DFT results

The reaction [C4H7O2]* + Ru(tmm)(CO)3 → [C4H7O2]Ru(tmm)(CO)2* + CO (Ru(tmm)(CO)3 = tricarbonyl(trimethylenemethane)ruthenium) at a full inhibitor layer of butanoic acid (bound by nPrCOOH → C4H7O2* + ½ H2; 6.3 per nm²), less one molecule per cell, on bare (0001) face of ruthenium (1.57 nm² cell) was studied in optB88-vdW//r²SCAN+rVV10 (remark: not checked against measurements; from a constrained structure, not a true saddle), where its TS energy relative to separated reactants equals 4.76 eV and its Ea from the adsorbed state equals 5.23 eV. The reaction C6H6N* + NH3 → aniline + NH2* at a full inhibitor layer of aniline (bound by aniline → C6H6N* + ½ H2; 2.7 per nm²) on bare (110) face of tungsten (1.48 nm² cell) was studied in optB88-vdW//r²SCAN+rVV10 (remark: r2SCAN+rVV10 missed its lab check on layers' densities and losses), where its TS energy relative to separated reactants equals 0.40 eV, its ΔE, separated reactants → adsorbed products equals 0.32 eV, its reaction energy between isolated reactants and isolated products equals 1.14 eV and its desorption energy of the gaseous by-product equals 0.82 eV. Within optB88-vdW//r²SCAN+rVV10, the reaction HfCp2Me2 → HfC11H13* + CH3* (HfCp2Me2 = bis(cyclopentadienyl)dimethylhafnium) at a full inhibitor layer of pyridine (bound by pyridine → C5H4N* + ½ H2; 4.7 per nm²), less one molecule per cell, on bare Cu(111) (1.48 nm² cell) (remark: not checked against measurements; a surface atom is drawn up, over an unknown barrier; from a constrained structure, not a true saddle) is found to have a TS energy relative to separated reactants of 2.93 eV, an Ea from the adsorbed state of 3.82 eV and a change in transition-state energy on inhibition, inhibited minus uninhibited, most favourable site on each surface of 2.97 eV. The reaction [C6H5N]H* + Hf(NMe2)4 → [C6H5N]Hf(NMe2)3* + HNMe2 (Hf(NMe2)4 = tetrakis(dimethylamido)hafnium) at a full inhibitor layer of aniline (bound by aniline → C6H6N* + H*; 1.7 per nm²) on bare amorphous HfO2 (1.19 nm² cell) was studied in ωB97M-V//r²SCAN+rVV10 (remark: not checked against measurements; one patch of a glass that a learned potential made), where its TS energy relative to separated reactants equals 0.23 eV, its Ea from the adsorbed state equals 2.19 eV, its ΔE, separated reactants → adsorbed products equals -0.78 eV and its reaction energy between isolated reactants and isolated products equals -0.40 eV. The reaction [C4H9S]* + GaCl3 → Cl* + [C4H9S]GaCl2 at a full inhibitor layer of butanethiol (bound by BuSH → C4H9S* + ½ H2; 5.6 per nm²), less one molecule per cell, on pristine TiN(100) (1.78 nm² cell) was studied in optB88-vdW//r²SCAN+rVV10 (remark: not checked against measurements; from a constrained structure, not a true saddle; the reference layer relaxed to a lower form; the top may be a constrained point on the way into the layer), where its TS energy relative to separated reactants equals -0.07 eV. Within r²SCAN+rVV10, the reaction [C7H5O2]* + Ru(tmm)(CO)3 → [C7H5O2]Ru(tmm)(CO)2* + CO (Ru(tmm)(CO)3 = tricarbonyl(trimethylenemethane)ruthenium) at a full inhibitor layer of benzoic acid (bound by PhCOOH + OH* → C7H5O2* + H2O; 3.4 per nm²), less one molecule per cell, on a-SiO2 with a surface OH coverage of 4.1 per nm² (1.45 nm² cell) (remark: not checked against measurements; an unconfirmed saddle; one patch of a glass that a learned potential made; the slab has a lower form) is found to have a TS energy relative to separated reactants of 0.99 eV and an Ea from the adsorbed state of 1.81 eV. The reaction O-H* + MoCl5 → O-MoCl4* + HCl at a full inhibitor layer of butanal (bound by butanal + H* → C4H9O*; 3.0 per nm²), less one molecule per cell, on hydroxylated monoclinic ZrO2(-111), with 4.5 bridging OH per nm² (1.33 nm² cell) was studied in rev-vdW-DF2//r²SCAN+rVV10 (remark: not checked against measurements), where its TS energy relative to separated reactants equals -0.71 eV, its Ea from the adsorbed state equals 0.61 eV, its change in transition-state energy on inhibition, inhibited minus uninhibited, most favourable site on each surface equals 0.99 eV, its ΔE, separated reactants → adsorbed products equals -1.56 eV and its reaction energy between isolated reactants and isolated products equals -1.28 eV. Within rev-vdW-DF2//r²SCAN+rVV10, the reaction RuH(dmpd)* + H2 → RuH2* + Hdmpd on Si(100)-(2×1), with one H on each dimer atom, carrying the product of Si-H* + Ru(dmpd)2 → Si-Ru(dmpd)* + Hdmpd (with further changes of bonds) (1.18 nm² cell) (remark: not checked against measurements; a higher saddle may lie on the way; other bonds change too; the precursor's own reaction is doubtful) is found to have a TS energy relative to separated reactants of 0.91 eV. The reaction [C4H9O3P]H* + MoCl5 → [C4H9O3P]MoCl4* + HCl at a full inhibitor layer of butylphosphonic acid (bound by BuPO3H2 → PC4H10O3* + H*; 2.8 per nm²) on native oxide of Co metal (wurtzite CoO(0001) model, 5.7 bridging OH groups per nm²) (1.40 nm² cell) was studied in HSE06-D3(BJ)//r²SCAN+rVV10 (remark: not checked against measurements; an unconfirmed saddle; its electronic state is in doubt), where its TS energy relative to separated reactants equals -0.76 eV and its Ea from the adsorbed state equals 0.64 eV. Within r²SCAN+rVV10, the reaction MoF6 → MoF5* + F* at a full inhibitor layer of butanal (bound by butanal → C4H7O* + ½ H2; 5.9 per nm²), less one molecule per cell, on bare Mo(110) (1.54 nm² cell) (remark: not checked against measurements; other bonds change too; the inhibitors move aside, over an unknown barrier; the top may be a constrained point on the way into the layer) is found to have a TS energy relative to separated reactants of -1.29 eV and a change in transition-state energy on inhibition, inhibited minus uninhibited, most favourable site on each surface of 2.09 eV. The reaction MoF6 → MoF5* + F* on GaN(0001), with OH on three in four of the top Ga atoms and H2O on the rest (1.05 nm² cell) was studied in ωB97M-V//r²SCAN+rVV10 (remark: r2SCAN+rVV10 missed its lab check on barriers; other bonds change too; the polar slab has an unscreened field; the saddle may be that of another motion; the slab has a lower form), where its TS energy relative to separated reactants equals -0.32 eV. Within HSE06-D3(BJ)//r²SCAN+rVV10, the reaction O-[C8H11O2Si]* + MoCl5 → O-MoCl4* + [C8H11O2Si]Cl at a full inhibitor layer of trimethoxy(phenyl)silane (bound by SiPh(OMe)3 + H* → SiC8H11O2* + CH4O; 1.8 per nm²), less one molecule per cell, on a-Al2O3 with a surface OH coverage of 7.2 per nm² (1.11 nm² cell) (remark: not checked against measurements; an unconfirmed saddle; one patch of a glass that a learned potential made; the slab has a lower form) is found to have a TS energy relative to separated reactants of -0.49 eV and an Ea from the adsorbed state of 1.31 eV. Within optB88-vdW//r²SCAN+rVV10, the reaction Hf(NMe2)4 → Hf(NMe2)3* + NMe2* (Hf(NMe2)4 = tetrakis(dimethylamido)hafnium) at a full inhibitor layer of aniline (bound by aniline + OH* → C6H6N* + H2O; 4.9 per nm²) on hydroxylated w-ZnO(0001) with 5.6 bridging OH nm⁻² (1.44 nm² cell) (remark: not checked against measurements; from a constrained structure, not a true saddle; the polar slab has an unscreened field) is found to have a TS energy relative to separated reactants of 7.42 eV, an Ea from the adsorbed state of 8.30 eV and a change in transition-state energy on inhibition, inhibited minus uninhibited, most favourable site on each surface of 10.31 eV. The reaction O-H* + Mo(NtBu)2(NMe2)2 → O-Mo(NtBu)(NHtBu)(NMe2)2* (Mo(NtBu)2(NMe2)2 = bis(tert-butylimido)bis(dimethylamido)molybdenum) on disordered RuO2/Ru(0001) with 3.8 OH nm⁻², a stand-in for ruthenium's native oxide (1.57 nm² cell) was studied in RPBE//r²SCAN+rVV10 (remark: r2SCAN+rVV10 missed its lab check on barriers; a structure isn't fully relaxed; its electronic state is in doubt; one patch of a glass that a learned potential made), where its TS energy relative to separated reactants equals 0.87 eV. The reaction [C4H12NSi]* + Ru(tmm)(CO)3 → [C4H12NSi]Ru(tmm)(CO)2* + CO (Ru(tmm)(CO)3 = tricarbonyl(trimethylenemethane)ruthenium) at a full inhibitor layer of bis(dimethylamino)dimethylsilane (bound by SiMe2(NMe2)2 + H* → SiC4H12N* + C2H7N; 2.0 per nm²), less one molecule per cell, on amorphous MoO3 surface bearing 4.1 OH groups per square nanometer, a model of the native oxide on Mo metal (1.46 nm² cell) was studied in r²SCAN+rVV10 (remark: not checked against measurements; from a constrained structure, not a true saddle; its electronic state is in doubt; one patch of a glass that a learned potential made), where its TS energy relative to separated reactants equals 0.80 eV and its Ea from the adsorbed state equals 1.67 eV. The reaction N-H* + Hf(NMe2)4 → N-Hf(NMe2)3* + HNMe2 (Hf(NMe2)4 = tetrakis(dimethylamido)hafnium) at a full inhibitor layer of phenol (bound by phenol → C6H5O* + H*; 1.7 per nm²), less one molecule per cell, on amorphous Si3N4 with 4.3 NH2 and 4.3 NH per nm² (1.16 nm² cell) was studied in r²SCAN+rVV10 (remark: not checked against measurements; its edge-sharing tetrahedra may be unusually reactive; one patch of a glass that a learned potential made; the slab has a lower form), where its TS energy relative to separated reactants equals -0.76 eV, its Ea from the adsorbed state equals 0.36 eV, its change in transition-state energy on inhibition, inhibited minus uninhibited, most favourable site on each surface equals 0.15 eV, its ΔE, separated reactants → adsorbed products equals -1.36 eV and its reaction energy between isolated reactants and isolated products equals -1.16 eV. Within HSE06-D3(BJ)//r²SCAN+rVV10, the reaction Si-H* + RuO4 → Si-(RuO4·H)* on Si0.5Ge0.5(100)-(2×1):H (1 H per dimer atom) (1.22 nm² cell) (remark: r2SCAN+rVV10 missed its lab check on barriers; its electronic state is in doubt; one random arrangement of the alloy) is found to have a TS energy relative to separated reactants of -0.31 eV. Within rev-vdW-DF2//r²SCAN+rVV10, the reaction CoCp(CO)2 → Co(C5H5)(CO)* + CO* (CoCp(CO)2 = dicarbonyl(cyclopentadienyl)cobalt) at a full inhibitor layer of acetylacetone (enol) (bound by Hacac → C5H7O2* + ½ H2; 2.7 per nm²), less one molecule per cell, on bare (0001) face of cobalt (1.47 nm² cell) (remark: not checked against measurements; from a constrained structure, not a true saddle) is found to have a TS energy relative to separated reactants of -1.75 eV, an Ea from the adsorbed state of 0.36 eV and a change in transition-state energy on inhibition, inhibited minus uninhibited, most favourable site on each surface of 0.65 eV. Within ωB97M-V//r²SCAN+rVV10, the reaction Ru(tmm)(CO)3 → Ru(tmm)(CO)2* + CO (Ru(tmm)(CO)3 = tricarbonyl(trimethylenemethane)ruthenium) at a full inhibitor layer of aniline (bound by aniline + OH* → C6H6N* + H2O; 3.3 per nm²), less one molecule per cell, on hexagonal-phase La2O3(0001) hydroxylated to 10.0 OH groups/nm² (1.20 nm² cell) (remark: not checked against measurements; the slab has a lower form; the surface has many forms, and lower ones may exist) is found to have a TS energy relative to separated reactants of 0.81 eV, an Ea from the adsorbed state of 1.73 eV, a change in transition-state energy on inhibition, inhibited minus uninhibited, most favourable site on each surface of 0.02 eV, a ΔE, separated reactants → adsorbed products of 0.70 eV and a reaction energy between isolated reactants and isolated products of 0.74 eV.